Calculated properties

hydroxyl-terminated monoclinic HfO2(-111) with 2.3 terminal and 2.3 bridged OH per nm², gain peak (mostly the wag of CH2 bonded to C and Si) in the infrared difference spectrum (after less before, reacting groups only, field normal to the surface, 20 cm-1 line width) of the step O-H* + Si(nPr)Cl3 → O-Si(nPr)Cl2* + HCl, 1.3 nm² cell by r2SCAN+rVV10 (remark: not checked against measurements; the product may have lower forms) → infrared intensity gained (per cell, as that of one line of the same height) 1.0 km/mol
adsorbate-free α-Al2O3(0001), gain peak (mostly the umbrella of CH3 bonded to Si; the higher in wavenumber of 2 such) in the infrared difference spectrum (after less before, reacting groups only, field normal to the surface, 20 cm-1 line width) of the step SiMe3Cl → SiMe3* + Cl*, 1.4 nm² cell by r2SCAN+rVV10 (remark: not checked against measurements; other bonds also changed, which the equation doesn't show; the product may have lower forms) → infrared intensity gained (per cell, as that of one line of the same height) 11 km/mol
pristine m-ZrO2(-111) surface, gain peak (mostly the symmetric C-H stretch of CH3 bonded to N) in the infrared difference spectrum (after less before, reacting groups only, field normal to the surface, 20 cm-1 line width) of the step SiMe3(NMe2) → SiMe3* + NMe2*, 1.3 nm² cell by r2SCAN+rVV10 (remark: not checked against measurements; the product may have lower forms) → infrared intensity gained (per cell, as that of one line of the same height) 14 km/mol
clean Al(111) surface, gain peak (mostly the umbrella of CH3 bonded to N) in the infrared difference spectrum (after less before, reacting groups only, field normal to the surface, 20 cm-1 line width) of the step Hf(NMe2)4 → Hf(NMe2)3* + NMe2*, 1.1 nm² cell by r2SCAN+rVV10 (remark: not checked against measurements; the product may have lower forms) → infrared intensity gained (per cell, as that of one line of the same height) 3.5 km/mol
p(2×2)-O on Ru(0001) at a quarter monolayer in hcp hollows, gain peak (mostly the symmetric C-H stretch of CH3 bonded to N; the lower in wavenumber of 2 such) in the infrared difference spectrum (after less before, reacting groups only, field normal to the surface, 20 cm-1 line width) of the step Hf(NMe2)4 → Hf(NMe2)3* + NMe2*, 1.0 nm² cell by r2SCAN+rVV10 (remark: not checked against measurements; the product may have lower forms) → infrared intensity gained (per cell, as that of one line of the same height) 68 km/mol
hydroxylated α-cristobalite SiO2(101) (single silanols, 4.9 OH/nm²), gain peak (mostly the O-H stretch of OH bonded to Ru and Si) in the infrared difference spectrum (after less before, reacting groups only, field normal to the surface, 20 cm-1 line width) of the step O-Ru(C5H5)* + HCOOH → O-Ru(O2CH)* + CpH (earlier: RuCp2 binds at O-H and loses Cp as CpH), 1.6 nm² cell by r2SCAN+rVV10 (remark: not checked against measurements; the product may have lower forms) → infrared intensity gained (per cell, as that of one line of the same height) 43 km/mol
AlN(10-10) with 1 ML OH atop surface Al and 1 ML H atop surface N (one per site), gain peak (mostly the antisymmetric deformation of CH3 bonded to Si) in the infrared difference spectrum (after less before, reacting groups only, field normal to the surface, 20 cm-1 line width) of the step O-H* + SiMe3(NMe2) → O-SiMe3* + HNMe2, 0.9 nm² cell by r2SCAN+rVV10 (remark: not checked against measurements; the product may have lower forms) → infrared intensity gained (per cell, as that of one line of the same height) 4.5 km/mol
GaN(10-10) with 1 ML NH2 atop surface Ga and 1 ML H atop surface N (one per site), gain peak (mostly the umbrella of CH3 bonded to Si) in the infrared difference spectrum (after less before, reacting groups only, field normal to the surface, 20 cm-1 line width) of the step N-H* + SiMe3(NMe2) → N-SiMe3* + HNMe2, 1.0 nm² cell by r2SCAN+rVV10 (remark: not checked against measurements; the product may have lower forms) → infrared intensity gained (per cell, as that of one line of the same height) 16 km/mol
clean Co(0001) surface, gain peak (mostly the antisymmetric deformation of CH3 bonded to C) in the infrared difference spectrum (after less before, reacting groups only, field normal to the surface, 20 cm-1 line width) of the step EtSH → SEt* + H* (EtSH dissociates at a bond to H), 0.8 nm² cell by r2SCAN+rVV10 (remark: not checked against measurements; the product may have lower forms) → infrared intensity gained (per cell, as that of one line of the same height) 2.7 km/mol
bare Ge(001)-2×1, gain peak (mostly the Si-H stretch of SiH2 bonded to C and Ge) in the infrared difference spectrum (after less before, reacting groups only, field normal to the surface, 20 cm-1 line width) of the step SiH3CH3(g) → SiH2CH3* + H* (at the two atoms of one dimer (bare Ge and bare Ge)), 2.6 nm² cell by r2SCAN+rVV10 (remark: not checked against measurements; the product may have lower forms) → infrared intensity gained (per cell, as that of one line of the same height) 24 km/mol
Si(100)-(2×1)-H phase with all dimers doubly occupied as H–Si–Si–H, gain peak (mostly the Si-H stretch of SiH bonded to three Si; the lower in wavenumber of 2 such) in the infrared difference spectrum (after less before, reacting groups only, field normal to the surface, 20 cm-1 line width) of the step Si-H* + Hf(MeCp)2Me(OMe) → Si-Hf(MeCp)2(OMe)* + CH4, 1.2 nm² cell by r2SCAN+rVV10 (remark: not checked against measurements; the product may have lower forms) → infrared intensity gained (per cell, as that of one line of the same height) 30 km/mol
bare beta-Si3N4 (0001), gain peak (mostly the C-C stretch of CH3 bonded to C) in the infrared difference spectrum (after less before, reacting groups only, field normal to the surface, 20 cm-1 line width) of the step Hf(NEtMe)4 → Hf(NEtMe)3* + NEtMe*, 1.5 nm² cell by r2SCAN+rVV10 (remark: not checked against measurements; the product may have lower forms) → infrared intensity gained (per cell, as that of one line of the same height) 15 km/mol